When RuCo2NiSi8 (R3m) is calculated with LDA, the N(E) within ~0.4 eV of E_F is 0.331 states/eV per atom.
We ran PET-OMAD-S (machine-learned potential) on TaRuAgAl (F-43m) and found that its lowest optical-branch frequency at the BZ center (negative for an imaginary mode) is 108.5 1/cm.
We ran r2SCAN on Cd2SSe (P3m1) and found that its G_H is 15.69 GPa, its VRH-averaged elastic modulus E is 43.04 GPa, its elastic stiffness constant C11 is 78.00 GPa, its elastic stiffness constant C12 is 47.52 GPa and its elastic stiffness constant C13 is 41.00 GPa.
We ran r2SCAN on Mg3Cd3S5Se (P3m1) and found that its formation energy per atom is -1.22 eV atom⁻¹.
We ran rev-vdW-DF2 on an ultrathin sheet of aluminum nitride (-1.6% in-plane biaxial strain) and found that its theoretical band-gap energy is 2.87 eV.
We ran LDA on GeSiO4 (P-421m) and found that its theoretical band-gap energy is 2.57 eV.
We ran RPBE on Heusler MnRu2Si ((001) in-plane biaxial strain of -1.5%) and found that its net magnetic moment μ is 0.75 μ_B/atom.
When Ni4AgCuSn2 (R-3m) is calculated with revPBE, the volume is 14.6 Å³ per atom.